Q: What does perturbation theory (r2SCAN) give for CdBeS2 in I-42d?
A: The ion-clamped dielectric constant passed to AMSET is 5.4.

Task: estimate the perturbation theory (r2SCAN) result for Y2MgSe4 in Fd-3m.
Answer: ion-clamped dielectric constant passed to AMSET 5.6